Simulation summary

formula, symmetry, theory, calculated electronic band gap [eV]
Cu2Cr3TaS8, #53, DFT-HSE06, 0.7